{"compound": "otherwise H-covered Si(110)", "system": "reaction SiH2CH3* + H* → SiH2* + CH4(g) (elimination from an adsorbed fragment; the group's CH3 leaves with the other site's H) at two bonded surface atoms (Si-SiH2CH3 and Si-H), 1.25 nm² cell", "method": "HSE06-D3(BJ)//r²SCAN+rVV10", "remark": "not checked against measurements; the path's product lies well above the lowest", "reaction energy (to the adsorbed products, before desorption) [eV]": 2.22}
{"compound": "corundum-type gallium sesquioxide", "system": "N replacing O (NO), -1 charge state, 1 × 10²⁰ defects per cm³, excluding phonon scattering by free carriers", "method": "HSE06 (partly with r²SCAN force constants) + T-matrix and Boltzmann transport", "remark": "the same calculation in r2SCAN missed its lab check on dopants that give free carriers; the defect's scattering is probably a little low", "avg. phonon-defect scattering rate (ΔIFC only, f = 1.5 THz) [ns⁻¹]": 0.13, "avg. phonon-defect scattering rate (ΔIFC only, f = 2 THz) [ns⁻¹]": 0.56, "avg. phonon-defect scattering rate (ΔIFC only, f = 3 THz) [ns⁻¹]": 7.3, "avg. phonon-defect scattering rate (ΔIFC only, f = 4 THz) [ns⁻¹]": 31, "avg. phonon-defect scattering rate (ΔIFC only, f = 6 THz) [ns⁻¹]": 22, "avg. phonon-defect scattering rate (ΔIFC only, f = 8 THz) [ns⁻¹]": 47}
{"compound": "Rh(OH) + O⁻ channel of DEA to gaseous RhO(OH)", "method": "CCSD(T)//ωB97X-D3(BJ)", "remark": "not checked against measurements; some of this molecule's thresholds have a large triples correction", "minimum energy thermochemically required for the reaction at 0 K [eV]": 2.94}
{"compound": "bare Mo(110)", "system": "bis(cyclopentadienyl)dihydridomolybdenum adsorbed on a full inhibitor layer of acetylacetone (enol) (bound by Hacac → C5H7O2* + ½ H2; 3.3 per nm²), less one molecule per cell,, 1.54 nm² cell, gas at 10 Pa", "method": "transition-state theory on r²SCAN+rVV10", "remark": "not checked against measurements; with estimated vibrations", "log10 of the equilibrium fractional coverage by the intact molecule at 250 °C, ignoring reactions": -6.0}
{"compound": "zircon-type hafnium(IV) silicate", "system": "P replacing Si (PSi), total magnetic moment 1 μB for q = -4 and 0 μB for q = -5", "method": "HSE06", "remark": "it has rearranged away from the named sites; one charge is never the lowest (negative U); an unsure charge correction", "ΔQ in the one-dimensional configuration coordinate diagram (-4/-5) [amu^½ Å]": 6.12, "largest single-atom relaxation between charge states -4 and -5 [angstrom]": 0.71}
{"compound": "the gas-phase dissociative ionization e⁻ + HCOOH → HCO⁺ + OH + 2 e⁻", "system": "parent molecule: formic acid", "method": "PBE0-D3(BJ)//ωB97X-D3(BJ)", "minimum energy thermochemically required for the reaction at 0 K [eV]": 13.03}
{"compound": "gaseous Ta(SH)2⁻", "system": "triplet, anion of: bis(sulfanyl)tantalum", "method": "r²SCAN-D4//ωB97X-D3(BJ)", "remark": "a ground state's spin is unsure", "E_elec(S = 2) − E_elec(S = 1) [eV]": 0.04}
{"compound": "α-cristobalite SiO2(101) with 4.9 single silanols per nm²", "system": "gain peak (mostly the O-H stretch of weakly hydrogen-bonded OH bonded to Si; the higher in wavenumber of 2 such) in the infrared difference spectrum (after less before, reacting groups only, field normal to the surface, 20 cm-1 line width) of the step Hf-O-H* + ZrCl4 → Hf-O-ZrCl3* + HCl (earlier: HfCl4 binds at O-H and loses Cl as HCl, then H2O replaces the grafted group's Cl with OH, releasing HCl (three times)), 1.6 nm² cell", "method": "r²SCAN+rVV10", "remark": "such values missed their lab check in r2SCAN+rVV10; the product may have lower forms", "harmonic vibrational frequency [cm-1]": 3695}